First-principles data

the dissociation of adsorbed CH3OH to adsorbed CH3 and OH on the Rh(211) surface with CO preadsorbed at a coverage of 9.4 nm⁻² (1.07 nm² cell) was studied in harmonic transition-state theory on optB88-vdW//rev-vdW-DF2 (remark: the same calculation in rev-vdW-DF2 missed its lab check on clean surfaces' barriers; the layer rearranges into a higher form than its reference, and a lower one may exist), where its log10 of the backward rate constant in s⁻¹ (300 °C, per site at unit coverages) equals -1.5.
Within harmonic transition-state theory on rev-vdW-DF2, loss of one I from SiI3OC(CH3)(CHC(CH3)(O))* to form SiI2OC(CH3)(CHC(CH3)(O))* and I* on mixed Co/Si-terminated CoSi2(110) (remark: this method missed its lab check on barriers; the saddle has no imaginary mode on a rigid slab) is found to have a log10 of the backward rate constant in s⁻¹ (300 °C, per site at unit coverages) of -2.5 and a log10 of the reaction probability per collision from the gas (300 °C) of 0.0.
Within harmonic transition-state theory on rev-vdW-DF2, H2(ads) → 2 H(ads) on Si-terminated tetragonal WSi2(112), O precoverage 12.1 nm⁻² (1.24 nm² cell) (remark: this method missed its lab check on clean surfaces' barriers; the surface itself rearranges; the layer rearranges into a higher form than its reference, and a lower one may exist; the barrier may be too high, as the path starts above the reactants' lowest state; may include a further rebuilding of the surface; the products may have a lower form, or attract) is found to have a log10 of the backward rate constant in s⁻¹ (300 °C, per site at unit coverages) of 4.5.
Within harmonic transition-state theory on rev-vdW-DF2, the reaction H2* → 2 H* on Mo(110) precovered with 2.3 (EtCp) per nm² (1.75 nm² cell) (remark: this method missed its lab check on clean surfaces' barriers; the saddle has no imaginary mode on a rigid slab; the saddle is mainly another motion than the bond's breaking) is found to have a log10 of the backward rate constant in s⁻¹ (300 °C, per site at unit coverages) of 1.8 and a log10 of the reaction probability per collision from the gas (300 °C, if the layer doesn't block it) of -1.0.